* gaseous Rh(PMe3), name: (trimethylphosphine)rhodium: ωB97M-V without VV10//ωB97X-D3(BJ) electric dipole moment 0.79 D
* pair of neutral Co and Ba atoms in vacuum, lowest state found, positive when the dipole vector (− to +) points toward Ba: scalar-relativistic r2SCAN μ(R = 0.7 Å) 2.24 D, μ(R = 0.8 Å) -0.07 D, μ(R = 0.9 Å) 0.39 D, μ(R = 1 Å) 1.66 D, μ(R = 1.1 Å) 2.99 D, μ(R = 1.2 Å) 4.02 D
* gaseous Mn(MeCp)(CO)3, name: tricarbonyl(methylcyclopentadienyl)manganese: ωB97M-V without VV10//ωB97X-D3(BJ) electric dipole moment 3.15 D
* gaseous GeCl2(thf), name: dichloro(tetrahydrofuran)germanium: ωB97M-V without VV10//ωB97X-D3(BJ) electric dipole moment 5.56 D
* gaseous GeF3(OH), name: trifluoro(hydroxy)germane: ωB97M-V without VV10//ωB97X-D3(BJ) electric dipole moment 2.22 D
* pair of neutral Ar and Tc atoms in vacuum, lowest state found, positive when the dipole vector (− to +) points toward Tc: scalar-relativistic r2SCAN μ(R = 2 Å) -3.58 D, μ(R = 2.2 Å) -3.18 D, μ(R = 2.4 Å) -2.70 D, μ(R = 2.6 Å) -2.19 D, μ(R = 2.8 Å) -1.71 D, μ(R = 3 Å) -1.29 D
* gaseous AlBr3, name: aluminium tribromide: ωB97M-V without VV10//ωB97X-D3(BJ) electric dipole moment 0.01 D
* gaseous Ga(NEtMe)3, name: tris(ethylmethylamido)gallium: ωB97M-V without VV10//ωB97X-D3(BJ) electric dipole moment 0.27 D
* gaseous Al(hmds)(C7H13N)H2 (C7H13N has SMILES C1CN2CCC1CC2), from the crystal with space group P21/c, 4 formula units per primitive cell, hypothetical packing copied from the Ga analogue: rev-vdW-DF2 electric dipole moment 6.04 D, mean Al–N bond distance 1.959 Å
* gaseous HfCpCl3: PBE0-D3(BJ) molecular dipole moment 4.04 D, HOMO eigenvalue -7.97 eV, theoretical HOMO–LUMO gap 6.31 eV, zero-point vibrational energy (ZPVE) 232.0 kJ mol⁻¹, S°_298 419 J/(mol K), harmonic ν̃ of the most intense IR band 365 cm⁻¹
* pair of neutral Se and Ru atoms in vacuum, lowest state found, positive when the dipole vector (− to +) points toward Ru: scalar-relativistic r2SCAN μ(R = 1.3 Å) -1.18 D, μ(R = 1.4 Å) -0.65 D, μ(R = 1.5 Å) -0.26 D, μ(R = 1.6 Å) 0.07 D, μ(R = 1.8 Å) 1.96 D, μ(R = 2 Å) 2.77 D
* gaseous AuMe3(NCMe), NCMe: acetonitrile: PBE0-D3(BJ) molecular dipole moment 7.09 D, HOMO eigenvalue -5.84 eV, theoretical HOMO–LUMO gap 5.11 eV, zero-point vibrational energy (ZPVE) 409.5 kJ mol⁻¹, S°_298 481 J/(mol K), harmonic ν̃ of the most intense IR band 3027 cm⁻¹